BaHf₄Se₈ in R3̄m, #166 was studied in r²SCAN+rVV10, where its nearest neighbours (Hf–Se) equals 2.65 Å and its nearest neighbours (Ba–Se) equals 3.18 Å.